Calculated properties

Sr2CoRuO6 (Cmc21), double counting: fixed, kelvin: 600 by PBEsol+DMFT at 600 K with a fixed double counting -> spectral weight on magnetic ions normalised to the total at the poorer edge of the DMFT energy gap, assigned 0 if there is no gap or a broad band sets it 0.0 %
InPd$_3$ (P6$_3$/mmc, no. 194) by PBE -> volume 16.5 Å3/atom
RbFeO(SO4) (P21) by HSE06 -> theoretical band-gap energy 4.34 eV
lead nickelate (PbNiO$_3$) (R3c, no. 161) by PBE -> ΔE$_f$ -0.79 eV per atom